Simulation summary

- polar orthorhombic ZrO2 (space group Pca2₁), stress-free, uniform polarization reversal with oxygen crossing the cation planes, through Pbcm: DFT-LDA (remark: not checked against measurements) ferroelectric switching barrier 130.7 meV per formula unit, spontaneous polarization Ps (half the switched charge along c) 66.1 μC/cm2
- Pca2₁ Hf0.5Zr0.5O2 with Gd on 12.5% and Nb on 12.5% of the cation sites, stress-free, single Hf12Zr12Gd4Nb4O64 special quasirandom structure, collective polarization reversal through the nonpolar tetragonal intermediate: r2SCAN+rVV10 (remark: not checked against measurements) ferroelectric switching barrier 28.1 meV per formula unit, end-point energy difference of the switching path (final minus initial) at fixed dopant arrangement -5.7 meV per formula unit, spontaneous polarization Ps (half the switched charge along c) 52.6 μC/cm2
- ZrO2:(Y,F) in the polar Pca2₁ phase, 12.5% cation-site Y and 6.25% anion-site F, no applied stress, Zr28Y4O60F4 quasirandom supercell (one configuration), homogeneous reversal via polar-spacer layer interchange: r2SCAN+rVV10 (remark: not checked against measurements) ferroelectric switching barrier 78.2 meV per formula unit, end-point energy difference of the switching path (final minus initial) at fixed dopant arrangement 63.8 meV per formula unit, spontaneous polarization Ps (half the switched charge along c) 48.5 μC/cm2
- HfO2:(V,N) in the polar Pca2₁ phase, 6.25% cation-site V and 3.12% anion-site N, no applied stress, Hf30V2O62N2 quasirandom supercell (one configuration), homogeneous reversal via polar-spacer layer interchange: DFT-LDA (remark: not checked against measurements) ferroelectric switching barrier 102.8 meV per formula unit, end-point energy difference of the switching path (final minus initial) at fixed dopant arrangement 20.5 meV per formula unit, spontaneous polarization Ps (half the switched charge along c) 54.0 μC/cm2
- wurtzite Al0.75Sc0.25N with Mg on 2.08% of the cation sites and O on 2.08% of the anion sites, stress-free, one quasi-random Al35Sc12MgN47O cell, lowest unconstrained path found for polarization reversal in 48 formula units: DFT-LDA (remark: not checked against measurements) ferroelectric switching barrier 73.1 meV per formula unit
- wurtzite AlN with 25% Mg and 12.5% Ta on the cation sublattice, (0001) thin film, +1% epitaxial strain, one Al30Mg12Ta6N48 SQS supercell, lowest unconstrained path found for ferroelectric switching of 48 f.u.: DFT-LDA (remark: not checked against measurements) ferroelectric switching barrier 61.2 meV per formula unit
- orthorhombic Pca2_1 HfO2:Ce with Ce on 12.5% of cation sites and the dopants put into adjacent cation planes in turn, the planes normal to the polar phase's c axis, zero stress, Hf28Ce4O64 supercell, homogeneous switching via Pbcm with O atoms crossing the cation planes: r2SCAN+rVV10 (remark: not checked against measurements) ferroelectric switching barrier 161.8 meV per formula unit, end-point energy difference of the switching path (final minus initial) at fixed dopant arrangement -0.1 meV per formula unit, spontaneous polarization Ps (half the switched charge along c) 71.1 μC/cm2
- vacancy-compensated Gd-doped Pca2₁ ZrO2, Gd on 6.25% of cation sites and vacancies on 1.56% of O sites, (001) film, -1% biaxial strain, Zr30Gd2O63 SQS cell, homogeneous polarization switching via Pbcm with O crossing the cation planes: r2SCAN+rVV10 (remark: not checked against measurements) ferroelectric switching barrier 143.4 meV per formula unit, end-point energy difference of the switching path (final minus initial) at fixed dopant arrangement 17.0 meV per formula unit, spontaneous polarization Ps (half the switched charge along c) 67.8 μC/cm2
- Pca2_1 HfO2:(La,Y) with 6.25% La and 6.25% Y on the cation sublattice and 3.12% charge-compensating V_O on the O sublattice, fully relaxed, one Hf28La2Y2O62 SQS, uniform shift-across (SA) switching path through Pbcm, O passing through the cation planes: r²SCAN (remark: not checked against measurements) ferroelectric switching barrier 173.5 meV per formula unit, end-point energy difference of the switching path (final minus initial) at fixed dopant arrangement -2.1 meV per formula unit, spontaneous polarization Ps (half the switched charge along c) 71.3 μC/cm2
- vacancy-compensated Mg-doped Pca2₁ Hf0.5Zr0.5O2, Mg on 3.12% of cation sites and vacancies on 1.56% of O sites, (001) film with εxx = εyy = -1% in the film plane, one Zr16Hf15MgO63 SQS supercell, all polar units switched together via the tetragonal phase: HSE06 on r2SCAN+rVV10 geometries (remark: not checked against measurements) ferroelectric switching barrier 48.1 meV per formula unit
- polar orthorhombic (Pca21) Hf0.5Zr0.5O2 with Ti on 6.25% of the cation sites, (111) film at -2% biaxial strain, one quasi-random Hf15Zr15Ti2O64 cell, lowest unconstrained path found for polarization reversal in 32 formula units: r2SCAN+rVV10 (remark: not checked against measurements) ferroelectric switching barrier 25.1 meV per formula unit
- vacancy-compensated Ca-doped Pca2₁ ZrO2, Ca on 3.12% of cation sites and vacancies on 1.56% of O sites, (111) film with εxx = εyy = -1% in the film plane, one Zr31CaO63 SQS supercell, all polar units switched together via the tetragonal phase: GGA-PBEsol (remark: not checked against measurements) ferroelectric switching barrier 33.5 meV per formula unit, end-point energy difference of the switching path (final minus initial) at fixed dopant arrangement 15.7 meV per formula unit, spontaneous polarization Ps (half the switched charge along c) 51.1 μC/cm2
- vacancy-compensated Y-doped Pca2₁ Hf0.5Zr0.5O2, Y on 6.25% of cation sites and vacancies on 1.56% of O sites, (001) film, +2% biaxial strain, Hf15Zr15Y2O63 SQS cell, homogeneous polarization switching via Pbcm with O crossing the cation planes: GGA-PBEsol (remark: not checked against measurements) ferroelectric switching barrier 153.8 meV per formula unit, end-point energy difference of the switching path (final minus initial) at fixed dopant arrangement 4.1 meV per formula unit, spontaneous polarization Ps (half the switched charge along c) 68.7 μC/cm2
- HfO2:Ti (Pca2₁, Ti on 6.25% of cation sites), (111) film, -3% biaxial strain, Hf30Ti2O64 SQS cell, homogeneous polarization switching via Pbcm with O crossing the cation planes: DFT-LDA (remark: not checked against measurements) ferroelectric switching barrier 114.7 meV per formula unit, end-point energy difference of the switching path (final minus initial) at fixed dopant arrangement -4.5 meV per formula unit, spontaneous polarization Ps (half the switched charge along c) 64.9 μC/cm2
- polar orthorhombic HfO2 containing Zr on 25% of the cation sites in a planar arrangement, adjacent cation planes normal to the a axis being filled in turn, zero stress, Hf24Zr8O64 supercell, homogeneous switching via Pbcm with O atoms crossing the cation planes: r2SCAN+rVV10 (remark: not checked against measurements) ferroelectric switching barrier 157.7 meV per formula unit, end-point energy difference of the switching path (final minus initial) at fixed dopant arrangement 0.0 meV per formula unit, spontaneous polarization Ps (half the switched charge along c) 67.7 μC/cm2
- wurtzite-type ZnO with magnesium substituted on 50% of the cation sites, (0001) film with εxx = εyy = +3% in the film plane, one Zn24Mg24O48 SQS supercell, all dipoles reversed together via the layered hexagonal structure: DFT-LDA (remark: not checked against measurements) ferroelectric switching barrier 28.5 meV per formula unit, end-point energy difference of the switching path (final minus initial) at fixed dopant arrangement 0.1 meV per formula unit
- wurtzite AlN with Lu on 16.7% of the cation sites, (0001) film at -2% biaxial strain, one quasi-random Al40Lu8N48 cell, lowest unconstrained path found for polarization reversal in 48 formula units: DFT-LDA (remark: not checked against measurements) ferroelectric switching barrier 85.1 meV per formula unit
- polar orthorhombic (Pca21) Hf0.5Zr0.5O2 with La on 6.25% of the cation sites and compensating vacancies on 1.56% of the O sites, (111) film at 0% biaxial strain, one quasi-random Hf15Zr15La2O63 cell, uniform polarization reversal with oxygen crossing the cation planes, through Pbcm: GGA-PBEsol (remark: not checked against measurements) ferroelectric switching barrier 138.4 meV per formula unit, end-point energy difference of the switching path (final minus initial) at fixed dopant arrangement 5.1 meV per formula unit, spontaneous polarization Ps (half the switched charge along c) 65.7 μC/cm2
- Al-doped ferroelectric HfO2 (Pca21, 6.25% cation substitution, 1.56% of O sites vacant for charge compensation) with dopants filling adjacent (001) cation planes one after another, stress: 0, cell: Hf30Al2O63, polarization switching: homogeneous, path: via tetragonal: r2SCAN+rVV10 (remark: not checked against measurements; the tetragonal structure is distorted) ferroelectric switching barrier 68.9 meV per formula unit, end-point energy difference of the switching path (final minus initial) at fixed dopant arrangement 44.0 meV per formula unit, spontaneous polarization Ps (half the switched charge along c) 46.6 μC/cm2
- polar orthorhombic (Pca21) ZrO2 with Sc on 3.12% of the cation sites and Ta on 3.12% of the cation sites, stress-free, one quasi-random Zr30ScTaO64 cell, uniform polarization reversal with oxygen crossing the cation planes, through Pbcm: r2SCAN+rVV10 (remark: not checked against measurements) ferroelectric switching barrier 129.9 meV per formula unit, end-point energy difference of the switching path (final minus initial) at fixed dopant arrangement -0.3 meV per formula unit, spontaneous polarization Ps (half the switched charge along c) 66.9 μC/cm2
- vacancy-compensated La-doped Pca2₁ Hf0.5Zr0.5O2, La on 6.25% of cation sites and vacancies on 1.56% of O sites, fully relaxed, one Hf15Zr15La2O63 SQS, uniform shift-across (SA) switching path through Pbcm, O passing through the cation planes: GGA-PBEsol (remark: not checked against measurements) ferroelectric switching barrier 137.1 meV per formula unit, end-point energy difference of the switching path (final minus initial) at fixed dopant arrangement 5.2 meV per formula unit, spontaneous polarization Ps (half the switched charge along c) 65.7 μC/cm2
- Pca2₁ ZrO2 with Sc on 12.5% and Nb on 12.5% of the cation sites, unstressed, one Zr24Sc4Nb4O64 SQS, +P to −P along the lowest unconstrained path located, 32 f.u. switched: HSE06 on r2SCAN+rVV10 geometries (remark: not checked against measurements) ferroelectric switching barrier 30.1 meV per formula unit
- HfO2:Ce (Pca2₁, Ce on 6.25% of cation sites), fully relaxed, one Hf30Ce2O64 SQS, uniform shift-across (SA) switching path through Pbcm, O passing through the cation planes: r2SCAN+rVV10 (remark: not checked against measurements) ferroelectric switching barrier 163.9 meV per formula unit, end-point energy difference of the switching path (final minus initial) at fixed dopant arrangement -0.1 meV per formula unit, spontaneous polarization Ps (half the switched charge along c) 69.2 μC/cm2
- polar orthorhombic (Pca21) HfO2 with W on 6.25% of the cation sites and compensating vacancies on 3.12% of the cation sites, stress-free, one quasi-random Hf29W2O64 cell, lowest unconstrained path found for polarization reversal in 32 formula units: HSE06 on r2SCAN+rVV10 geometries (remark: not checked against measurements) ferroelectric switching barrier 42.0 meV per formula unit
- wurtzite-type Al0.75Sc0.25N with yttrium substituted on 16.7% of the cation sites, (0001) thin film, +3% epitaxial strain, one Al28Sc12Y8N48 SQS supercell, lowest unconstrained path found for ferroelectric switching of 48 f.u.: GGA-PBEsol (remark: not checked against measurements) ferroelectric switching barrier 27.3 meV per formula unit
- wurtzite-type GaN with yttrium substituted on 8.33% of the cation sites, fully relaxed, one Ga44Y4N48 SQS, uniform switching through the layered hexagonal (P6_3/mmc) structure: HSE06 on r2SCAN+rVV10 geometries (remark: not checked against measurements) ferroelectric switching barrier 417.6 meV per formula unit
- polar orthorhombic Hf0.5Zr0.5O2 (space group Pca2₁), (001) film, -2% biaxial strain, Hf16Zr16O64 SQS cell, homogeneous polarization switching with polar and spacer layers interchanged: GGA-PBEsol (remark: not checked against measurements) ferroelectric switching barrier 61.1 meV per formula unit, spontaneous polarization Ps (half the switched charge along c) 60.7 μC/cm2
- HfO2 in the polar orthorhombic phase (space group Pca2_1, No. 29) with uncompensated V_O on 3.12% of O sites, (111) film at -2% biaxial strain, Hf32O62 cell, uniform polarization reversal with oxygen crossing the cation planes, through Pbcm: DFT-LDA (remark: not checked against measurements) ferroelectric switching barrier 124.2 meV per formula unit, end-point energy difference of the switching path (final minus initial) at fixed dopant arrangement 0.0 meV per formula unit, spontaneous polarization Ps (half the switched charge along c) 63.9 μC/cm2
- wurtzite AlN with Zn on 25% of the cation sites and Ta on 12.5% of the cation sites, stress-free, one quasi-random Al30Zn12Ta6N48 cell, lowest unconstrained path found for polarization reversal in 48 formula units: HSE06 on r2SCAN+rVV10 geometries (remark: not checked against measurements) ferroelectric switching barrier 66.0 meV per formula unit
- polar orthorhombic (Pca21) ZrO2 with Gd on 6.25% of the cation sites, Sc on 6.25% of the cation sites and compensating vacancies on 3.12% of the O sites, stress-free, one quasi-random Zr28Gd2Sc2O62 cell, lowest unconstrained path found for polarization reversal in 32 formula units: r2SCAN+rVV10 (remark: not checked against measurements; a more distorted form of the stress-free polar phase is lower) ferroelectric switching barrier 17.0 meV per formula unit
- wurtzite AlN with 25% Mg and 12.5% Ta on the cation sublattice, unstressed, one Al30Mg12Ta6N48 SQS, +P to −P along the lowest unconstrained path located, 48 f.u. switched: r2SCAN+rVV10 (remark: not checked against measurements) ferroelectric switching barrier 59.8 meV per formula unit
- wurtzite GaN with As on 8.33% of the anion sites, stress-free, Ga48N44As4 cell, lowest unconstrained path found for polarization reversal in 48 formula units: DFT-LDA (remark: not checked against measurements) ferroelectric switching barrier 120.3 meV per formula unit